Calculated properties

| formula | symmetry | experiment | method | remark | calculated band-gap energy [eV] |
|---|---|---|---|---|---|
| Cs6PbBr8 | R-3 | - | hybrid DFT (HSE06) | - | 4.95 |
| Ca4Sb6O19 | I23 | - | hybrid DFT (HSE06) | - | 4.22 |
| CoRhIO6 | P-31c | - | hybrid DFT (HSE06) | - | 2.52 |
| HgCdGeO4 | Cmcm | - | hybrid DFT (HSE06) | - | 2.30 |
| BaSn2Bi2 | R-3m | - | hybrid DFT (HSE06) | - | 0.00 |
| La2MgGa | P4/mmm | - | DFT (r2SCAN) | - | 0.00 |
| FrUBr6 | R-3m | - | hybrid DFT (HSE06) | - | 2.74 |
| SrLa3VO8 | Cmcm | - | hybrid DFT (HSE06) | - | 4.06 |
| K3AgNp2O9 | P-3m1 | - | hybrid DFT (HSE06) | - | 1.96 |
| Cd6TiO8 | Fm-3m | - | DFT (r2SCAN) | - | 0.82 |
| zinc nitride (Zn3N2) | Ia-3 | Zn3N2 (Ia-3): optical gap 1.52 eV (film, direct transition assumed, optical absorption) | hybrid DFT (HSE06) | - | 0.92 |
| C12H12CrO6 | R3 | - | r²SCAN+rVV10 | - | 3.55 |
| AcHIBr | R3m | - | hybrid DFT (HSE06) | - | 4.69 |
| FrVOCl4 | C2 | - | hybrid DFT (HSE06) | - | 2.53 |
| CaCeBi | I4/mmm | - | hybrid DFT (HSE06) | - | 0.00 |
| Tl2AgTaS4 | P21/c | - | hybrid DFT (HSE06) | - | 2.80 |
| La2Ta3O8S2 | Pnnm | - | hybrid DFT (HSE06) | - | 1.82 |
| K2Au(IO3)5 | Cmc21 | - | DFT (r2SCAN) | - | 2.41 |
| CsCdIrBr6 | P312 | - | hybrid DFT (HSE06) | - | 3.42 |
| LaRh2Ge2 | P4/nmm | - | DFT (r2SCAN) | - | 0.00 |
| LaRu2SiP | I4mm | - | hybrid DFT (HSE06) | - | 0.00 |
| Fe3Pt | I4/mmm | - | DFT (r2SCAN) | - | 0.00 |
| V5O12 | C2 | - | hybrid DFT (HSE06) | - | 2.65 |
| K2CuCrS4 | Fddd | - | hybrid DFT (HSE06) | - | 0.98 |
| MgPdCuAu | Pmmm | - | DFT (r2SCAN) | - | 0.00 |
| La2MgSb2 | P4/mbm | - | r²SCAN+rVV10 | - | 0.00 |
| HfO2 | P42/nmc | HfO2 (phase not stated): band gap 6.0 eV (gate dielectric) | hybrid DFT (HSE06) | - | 6.37 |
| americium arsenate (AmAsO4) | I41/a | - | DFT (r2SCAN) | - | 0.76 |
| CuAu-ordered In0.5Ga0.5Sb | - | In0.5Ga0.5Sb (alloy, F-43m): band gap 0.43 eV | hybrid DFT (HSE06) | - | 0.40 |
| Cs3PrAc2Te6 | C2/m | - | hybrid DFT (HSE06) | 4f levels left out | 2.31 |
| CaCuF5 | C2/c | - | hybrid DFT (HSE06) | - | 3.59 |
| GaAlS3 | C2/m | - | hybrid DFT (HSE06) | - | 2.91 |